Computed values

α-cristobalite SiO₂(101) at a hydroxyl coverage of 4.9 nm⁻² (one OH per silanol Si), reaction O-Zr(NEtMe)3* → O-Zr(NEtMe)(NMeCHMe)* + HNEtMe (hydrogen transfer between ligands; following O-H* + Zr(NEtMe)4 → O-Zr(NEtMe)3* + HNEtMe; the grafted Zr is bonded to one O and one OH of the surface), A_cell = 1.63 nm²; r²SCAN+rVV10 (remark: not checked against measurements; other bonds change too); backward activation energy from the adsorbed product complex 0.85 eV; maximum rise in energy from any state to a later one on the full reaction and desorption profile 1.75 eV
bare α-Al2O3(0001), reaction MoF6 → MoF5* + F* (dissociative adsorption), 1.37 nm² cell; RPBE//r²SCAN+rVV10 (remark: r2SCAN+rVV10 missed its lab check on barriers; a barrierless path may exist; a lower path may exist; other bonds change too; the path was followed in a higher electronic state; the saddle covers only part of the step; the saddle may be that of another motion); E_rev‡, largest minimum-to-saddle rise 3.45 eV
Si₀.₅Ge₀.₅(100)-(2×1) with one Cl per dimer atom, etch step Cl(g) → Cl (on its neighbour Si), with none of the surface's bonds parted (the first reaction of Cl• near the Si-Si back bond of (*GeCl)(*Si)2SiCl), near the site: one Si atom starts bonded to Si at 2.35, Ge at 2.38, Ge at 2.40, Ge at 2.40 Å, 1.22 nm² cell; HSE06-D3(BJ)//r²SCAN+rVV10 (remark: this method missed its lab check on barriers; another bond may react more easily; its electronic state is in doubt; one random arrangement of the alloy; semilocal DFT tends to lower or remove radicals' barriers; the etchant has already bound at the start; the saddle covers only part of the step; the saddle may be that of another motion); activation barrier in the reverse direction 0.28 eV
O vacancy near the interface of SiO₂ on Si₀.₅Ge₀.₅(001) strained to Si, 5.7 Å into the amorphous SiO2 from interface 1, total charge +1, reaction: Si-H-Si → Si-Si + H on a nearby anion; hybrid DFT (HSE06) (remark: one path at one site in one model; the products have a lower arrangement; not checked against measurements); energy of the transition state relative to the final state 1.52 eV; reaction energy 0.94 eV
SiO₂ on Si₀.₇₅Ge₀.₂₅(110) with the in-plane lattice parameter of the Si₀.₇₅Ge₀.₂₅ fixed to that of Si, Si dangling bond (backed by three Si, a centre of the Pb family) near the interface, 0.9 Å into the Si0.75Ge0.25 from interface 1, total charge +1, reaction: Si-H → bare Si + H in a nearby bond; hybrid DFT (HSE06) (remark: one path at one site in one model; this method missed its lab check); energy of the transition state relative to the final state 0.73 eV
hydroxylated rutile-SnO₂(110) carrying 4.7 terminal OH nm⁻² and 4.7 bridging OH nm⁻², reaction O-Ga(NMe2)2* + H2O → O-Ga(NMe2)(OH)* + HNMe2 (co-reactant's ligand exchange; following O-H* + Ga(NMe2)3 → O-Ga(NMe2)2* + HNMe2; the grafted Ga is bonded to one O and one OH of the surface), in-plane supercell area 1.29 nm²; HSE06-D3(BJ)//r²SCAN+rVV10 (remark: r2SCAN+rVV10 missed its lab check on barriers; a barrierless path may exist; sensitive to the slab's thickness; the reference surface relaxed to a lower form; the starting surface has a lower form; the surface rearranged as it relaxed); backward barrier from the adsorbed products 0.94 eV
otherwise clean Si(001)-2×1, strained by +3.0% in its plane, reaction SiH3* → SiH2* + H* (decomposition of an adsorbed fragment; the group's H moves to a surface Si atom that is two bonds from its site) at the two atoms of one dimer (Si-SiH3 and Si-H), 2.51 nm² cell; HSE06-D3(BJ)//r²SCAN+rVV10 (remark: r2SCAN+rVV10 missed its lab check on barriers; a bare dimer is flat rather than buckled in some state; a spin crossing wasn't calculated; its electronic state is in doubt; on this stretched face a flat dimer may be lower); ΔE‡_rev 0.46 eV
H-covered Ge(110) with one adatom bound to each topmost Ge, etch step (*Ge)(*GeH)GeCl2 + HCl(g) → (*Ge)GeCl3 + *GeH2 (HCl breaking the Ge-Ge chain bond; once the site has reacted with 1 HCl), A_cell = 1.36 nm²; HSE06-D3(BJ)//r²SCAN+rVV10 with a ωB97M-V cluster correction (remark: r2SCAN+rVV10 missed its lab check on barriers; a higher saddle may lie on the way; other bonds change too; the saddle covers only a later part of the step; the saddle covers only part of the step); backward activation energy Ea,b 1.33 eV